DFT results

Q: What does r2SCAN+rVV10 give for an AbA CaC AbA stacked MoSe2/MoSe2/WSe2 heterostructure with WSe2 on top (stacking listed bottom to top, anions in uppercase, layers strained to a common in-plane lattice constant) (remark: not checked against measurements)?
A: The fraction of the CBM probability density in layer 2 from the bottom is 60 % and the fraction of the CBM probability density in layer 3 from the bottom is 8 %.